When Nb<sub>11</sub>VB<sub>23</sub>H [No. 1] is calculated with the RPA on the rivals' mixture (on r²SCAN's orbitals), the RPA energy relative to competing phases is 22 meV per atom.
When NiPtAl<sub>2</sub> [No. 225] is calculated with the RPA on the rivals' mixture (on r²SCAN's orbitals), the RPA energy relative to competing phases is 31 meV per atom.
When ScTiTa<sub>2</sub>C<sub>3</sub>N [No. 129] is calculated with the RPA on the rivals' mixture (on r²SCAN's orbitals), the RPA energy relative to competing phases is 47 meV per atom.
When Sc<sub>4</sub>Zr<sub>3</sub>Ta<sub>4</sub>C<sub>8</sub> [No. 12] is calculated with the RPA on the rivals' mixture (on r²SCAN's orbitals), the RPA energy relative to competing phases is 102 meV per atom.